Relaxed structures from a DFT study of these cases:
- a parallel bilayer of WSi2N4 in AbBcBbA BcCaCcB stacking; under a vertical pressure of 2 GPa, sites lettered from the bottom, anions in capitals
- a parallel bilayer of WSi2N4 midway between AbBcBbA BcCaCcB and AbBcBbA CaAbAaC stacking; under a vertical pressure of 2 GPa, sites lettered from the bottom, anions in capitals
- a parallel bilayer of WSi2N4 in AbBcBbA AbBcBbA stacking; under a vertical pressure of 2 GPa, sites lettered from the bottom, anions in capitals
- a parallel bilayer of WSi2N4 sliding from AbBcBbA BcCaCcB to AbBcBbA CaAbAaC stacking; under a vertical pressure of 2 GPa, sites lettered from the bottom, anions in capitals
- a parallel bilayer of WSi2N4 with its upper layer shifted 1/6 of the cell's long diagonal from AbBcBbA AbBcBbA stacking; under a vertical pressure of 2 GPa, sites lettered from the bottom, anions in capitals
- a parallel bilayer of WSi2N4 with its upper layer shifted 5/12 of the cell's long diagonal from AbBcBbA AbBcBbA stacking; under a vertical pressure of 2 GPa, sites lettered from the bottom, anions in capitals

They can include metastable forms, forms that only their symmetry keeps from distorting, and reference structures, such as a clean host or a free molecule. Many lattices were held, and may come from another functional.

A free-standing sheet (8 N, 4 Si and 2 W atoms), relaxed in r2SCAN+rVV10 under a vertical pressure of 2 GPa:
14
Lattice="2.5073 -1.4476 0 2.5073 1.4476 0 0 0 32" pbc="T T F"
N 0 0 7.42
Si 1.672 0 7.907
N 1.672 0 9.638
W 3.343 0 10.891
N 1.672 0 12.143
Si 1.672 0 13.874
N 0 0 14.362
N 0 0 17.638
Si 1.672 0 18.126
N 1.672 0 19.857
W 3.343 0 21.109
N 1.672 0 22.362
Si 1.672 0 24.093
N 0 0 24.58

A free-standing sheet (8 N, 4 Si and 2 W atoms), relaxed in r2SCAN+rVV10 with the layers' lateral shift held under a vertical pressure of 2 GPa:
14
Lattice="2.5073 -1.4476 0 2.5073 1.4476 0 0 0 32" pbc="T T F"
N 0.015 0 7.524
Si 1.686 0 8.01
N 1.678 0 9.742
W 3.347 0 10.994
N 1.672 0 12.247
Si 1.653 0 13.978
N 4.994 0 14.465
N 0.856 0 17.535
Si 2.525 0 18.022
N 2.507 0 19.753
W 4.175 0 21.006
N 2.501 0 22.258
Si 2.493 0 23.99
N 0.822 0 24.476

A free-standing sheet (8 N, 4 Si and 2 W atoms), relaxed in r2SCAN+rVV10 under a vertical pressure of 2 GPa:
14
Lattice="2.5073 -1.4476 0 2.5073 1.4476 0 0 0 32" pbc="T T F"
N 0 0 7.64
Si 1.672 0 8.127
N 1.672 0 9.858
W 3.343 0 11.111
N 1.672 0 12.363
Si 1.672 0 14.094
N 0 0 14.579
N 1.672 0 17.42
Si 3.343 0 17.907
N 3.343 0 19.637
W 0 0 20.89
N 3.343 0 22.142
Si 3.343 0 23.873
N 1.672 0 24.36

A free-standing sheet (8 N, 4 Si and 2 W atoms), relaxed in r2SCAN+rVV10 with the layers' lateral shift held under a vertical pressure of 2 GPa:
14
Lattice="2.5073 -1.4476 0 2.5073 1.4476 0 0 0 32" pbc="T T F"
N 5.009 0 7.618
Si 1.666 0 8.105
N 1.669 0 9.836
W 3.341 0 11.089
N 1.671 0 12.342
Si 1.679 0 14.073
N 0.008 0 14.558
N 2.083 0 17.441
Si 3.755 0 17.928
N 3.761 0 19.658
W 0.419 0 20.911
N 3.763 0 22.164
Si 3.766 0 23.895
N 2.094 0 24.382

A free-standing sheet (8 N, 4 Si and 2 W atoms), relaxed in r2SCAN+rVV10 with the layers' lateral shift held under a vertical pressure of 2 GPa:
14
Lattice="2.5073 -1.4476 0 2.5073 1.4476 0 0 0 32" pbc="T T F"
N 0 0 7.602
Si 1.671 0 8.088
N 1.671 0 9.82
W 3.343 0 11.072
N 1.671 0 12.325
Si 1.673 0 14.056
N 0.001 0 14.542
N 2.508 0 17.458
Si 4.18 0 17.944
N 4.178 0 19.675
W 0.835 0 20.928
N 4.178 0 22.18
Si 4.178 0 23.912
N 2.507 0 24.398

A free-standing sheet (8 N, 4 Si and 2 W atoms), relaxed in rev-vdW-DF2 under a vertical pressure of 2 GPa:
14
Lattice="2.5192 -1.4544 0 2.5192 1.4544 0 0 0 32" pbc="T T F"
N 0 0 7.391
Si 1.679 0 7.883
N 1.679 0 9.625
W 3.359 0 10.878
N 1.679 0 12.131
Si 1.679 0 13.872
N 0 0 14.367
N 0 0 17.633
Si 1.679 0 18.128
N 1.679 0 19.869
W 3.359 0 21.122
N 1.679 0 22.375
Si 1.679 0 24.117
N 0 0 24.609

A free-standing sheet (8 N, 4 Si and 2 W atoms), relaxed in rev-vdW-DF2 with the layers' lateral shift held under a vertical pressure of 2 GPa:
14
Lattice="2.5192 -1.4544 0 2.5192 1.4544 0 0 0 32" pbc="T T F"
N 0.015 0 7.495
Si 1.694 0 7.988
N 1.686 0 9.729
W 3.363 0 10.982
N 1.68 0 12.235
Si 1.66 0 13.976
N 5.017 0 14.47
N 0.86 0 17.529
Si 2.537 0 18.024
N 2.519 0 19.765
W 4.195 0 21.018
N 2.513 0 22.271
Si 2.505 0 24.012
N 0.825 0 24.505

A free-standing sheet (8 N, 4 Si and 2 W atoms), relaxed in rev-vdW-DF2 under a vertical pressure of 2 GPa:
14
Lattice="2.5192 -1.4544 0 2.5192 1.4544 0 0 0 32" pbc="T T F"
N 0 0 7.61
Si 1.679 0 8.102
N 1.679 0 9.844
W 3.359 0 11.097
N 1.679 0 12.35
Si 1.679 0 14.091
N 0 0 14.583
N 1.679 0 17.415
Si 3.359 0 17.909
N 3.359 0 19.65
W 0 0 20.903
N 3.359 0 22.156
Si 3.359 0 23.898
N 1.679 0 24.39

A free-standing sheet (8 N, 4 Si and 2 W atoms), relaxed in rev-vdW-DF2 with the layers' lateral shift held under a vertical pressure of 2 GPa:
14
Lattice="2.5192 -1.4544 0 2.5192 1.4544 0 0 0 32" pbc="T T F"
N 5.033 0 7.591
Si 1.674 0 8.084
N 1.677 0 9.825
W 3.357 0 11.078
N 1.679 0 12.331
Si 1.687 0 14.072
N 0.008 0 14.565
N 2.092 0 17.434
Si 3.773 0 17.928
N 3.779 0 19.669
W 0.421 0 20.922
N 3.781 0 22.175
Si 3.784 0 23.917
N 2.104 0 24.409

A free-standing sheet (8 N, 4 Si and 2 W atoms), relaxed in rev-vdW-DF2 with the layers' lateral shift held under a vertical pressure of 2 GPa:
14
Lattice="2.5192 -1.4544 0 2.5192 1.4544 0 0 0 32" pbc="T T F"
N 0 0 7.572
Si 1.679 0 8.064
N 1.679 0 9.806
W 3.358 0 11.059
N 1.679 0 12.312
Si 1.681 0 14.053
N 0.001 0 14.546
N 2.52 0 17.454
Si 4.2 0 17.947
N 4.198 0 19.688
W 0.839 0 20.941
N 4.198 0 22.194
Si 4.198 0 23.936
N 2.519 0 24.428

A free-standing sheet (8 N, 4 Si and 2 W atoms), relaxed in optB86b-vdW under a vertical pressure of 2 GPa:
14
Lattice="2.5187 -1.4542 0 2.5187 1.4542 0 0 0 32" pbc="T T F"
N 0 0 7.388
Si 1.679 0 7.883
N 1.679 0 9.625
W 3.358 0 10.878
N 1.679 0 12.131
Si 1.679 0 13.873
N 0 0 14.37
N 0 0 17.63
Si 1.679 0 18.127
N 1.679 0 19.869
W 3.358 0 21.122
N 1.679 0 22.375
Si 1.679 0 24.117
N 0 0 24.612

A free-standing sheet (8 N, 4 Si and 2 W atoms), relaxed in optB86b-vdW with the layers' lateral shift held under a vertical pressure of 2 GPa:
14
Lattice="2.5187 -1.4542 0 2.5187 1.4542 0 0 0 32" pbc="T T F"
N 0.015 0 7.492
Si 1.694 0 7.987
N 1.686 0 9.729
W 3.362 0 10.982
N 1.68 0 12.235
Si 1.659 0 13.977
N 5.016 0 14.473
N 0.86 0 17.526
Si 2.537 0 18.023
N 2.519 0 19.765
W 4.194 0 21.018
N 2.513 0 22.271
Si 2.504 0 24.013
N 0.825 0 24.508

A free-standing sheet (8 N, 4 Si and 2 W atoms), relaxed in optB86b-vdW under a vertical pressure of 2 GPa:
14
Lattice="2.5187 -1.4542 0 2.5187 1.4542 0 0 0 32" pbc="T T F"
N 0 0 7.606
Si 1.679 0 8.101
N 1.679 0 9.843
W 3.358 0 11.096
N 1.679 0 12.349
Si 1.679 0 14.091
N 0 0 14.586
N 1.679 0 17.413
Si 3.358 0 17.909
N 3.358 0 19.651
W 0 0 20.904
N 3.358 0 22.157
Si 3.358 0 23.899
N 1.679 0 24.394

A free-standing sheet (8 N, 4 Si and 2 W atoms), relaxed in optB86b-vdW with the layers' lateral shift held under a vertical pressure of 2 GPa:
14
Lattice="2.5187 -1.4542 0 2.5187 1.4542 0 0 0 32" pbc="T T F"
N 5.032 0 7.587
Si 1.674 0 8.082
N 1.677 0 9.824
W 3.357 0 11.077
N 1.679 0 12.33
Si 1.687 0 14.072
N 0.008 0 14.567
N 2.092 0 17.432
Si 3.772 0 17.928
N 3.778 0 19.67
W 0.421 0 20.923
N 3.78 0 22.176
Si 3.783 0 23.918
N 2.104 0 24.413

A free-standing sheet (8 N, 4 Si and 2 W atoms), relaxed in optB86b-vdW with the layers' lateral shift held under a vertical pressure of 2 GPa:
14
Lattice="2.5187 -1.4542 0 2.5187 1.4542 0 0 0 32" pbc="T T F"
N 0 0 7.568
Si 1.679 0 8.063
N 1.679 0 9.805
W 3.358 0 11.058
N 1.679 0 12.311
Si 1.681 0 14.053
N 0.001 0 14.549
N 2.52 0 17.451
Si 4.199 0 17.947
N 4.197 0 19.689
W 0.839 0 20.942
N 4.197 0 22.195
Si 4.197 0 23.937
N 2.518 0 24.432

A free-standing sheet (8 N, 4 Si and 2 W atoms), relaxed in LDA under a vertical pressure of 2 GPa:
14
Lattice="2.4984 -1.4425 0 2.4984 1.4425 0 0 0 32" pbc="T T F"
N 0 0 7.446
Si 1.666 0 7.932
N 1.666 0 9.661
W 3.331 0 10.9
N 1.666 0 12.139
Si 1.666 0 13.869
N 0 0 14.357
N 0 0 17.643
Si 1.666 0 18.131
N 1.666 0 19.861
W 3.331 0 21.1
N 1.666 0 22.339
Si 1.666 0 24.068
N 0 0 24.554

A free-standing sheet (8 N, 4 Si and 2 W atoms), relaxed in LDA with the layers' lateral shift held under a vertical pressure of 2 GPa:
14
Lattice="2.4984 -1.4425 0 2.4984 1.4425 0 0 0 32" pbc="T T F"
N 0.013 0 7.56
Si 1.678 0 8.045
N 1.671 0 9.775
W 3.335 0 11.014
N 1.666 0 12.253
Si 1.649 0 13.982
N 4.978 0 14.469
N 0.851 0 17.531
Si 2.514 0 18.018
N 2.498 0 19.747
W 4.161 0 20.986
N 2.493 0 22.225
Si 2.486 0 23.955
N 0.82 0 24.441

A free-standing sheet (8 N, 4 Si and 2 W atoms), relaxed in LDA under a vertical pressure of 2 GPa:
14
Lattice="2.4984 -1.4425 0 2.4984 1.4425 0 0 0 32" pbc="T T F"
N 0 0 7.691
Si 1.666 0 8.177
N 1.666 0 9.906
W 3.331 0 11.145
N 1.666 0 12.384
Si 1.666 0 14.113
N 0 0 14.598
N 1.666 0 17.4
Si 3.331 0 17.887
N 3.331 0 19.616
W 0 0 20.855
N 3.331 0 22.094
Si 3.331 0 23.823
N 1.666 0 24.309

A free-standing sheet (8 N, 4 Si and 2 W atoms), relaxed in LDA with the layers' lateral shift held under a vertical pressure of 2 GPa:
14
Lattice="2.4984 -1.4425 0 2.4984 1.4425 0 0 0 32" pbc="T T F"
N 4.991 0 7.668
Si 1.66 0 8.154
N 1.663 0 9.883
W 3.33 0 11.122
N 1.665 0 12.361
Si 1.673 0 14.09
N 0.008 0 14.576
N 2.075 0 17.423
Si 3.742 0 17.91
N 3.747 0 19.639
W 0.417 0 20.878
N 3.749 0 22.117
Si 3.752 0 23.847
N 2.087 0 24.332

A free-standing sheet (8 N, 4 Si and 2 W atoms), relaxed in LDA with the layers' lateral shift held under a vertical pressure of 2 GPa:
14
Lattice="2.4984 -1.4425 0 2.4984 1.4425 0 0 0 32" pbc="T T F"
N 0 0 7.648
Si 1.665 0 8.133
N 1.665 0 9.863
W 3.331 0 11.102
N 1.665 0 12.341
Si 1.667 0 14.07
N 0.001 0 14.557
N 2.499 0 17.443
Si 4.166 0 17.93
N 4.164 0 19.659
W 0.832 0 20.898
N 4.164 0 22.137
Si 4.164 0 23.867
N 2.498 0 24.352

A free-standing sheet (8 N, 4 Si and 2 W atoms), relaxed in r2SCAN+rVV10 with the layers' lateral shift held under a vertical pressure of 2 GPa:
14
Lattice="2.5073 -1.4476 0 2.5073 1.4476 0 0 0 32" pbc="T T F"
N 2.507 1.434 7.58
Si 1.671 -0.013 8.067
N 1.671 -0.005 9.798
W 3.343 -0.003 11.05
N 1.671 -0.001 12.303
Si 1.673 0.017 14.033
N 2.508 -1.429 14.52
N 2.508 0.343 17.48
Si 4.18 0.345 17.967
N 4.178 0.363 19.697
W 0.835 0.365 20.95
N 4.178 0.367 22.202
Si 4.178 0.375 23.933
N 2.507 0.375 24.42
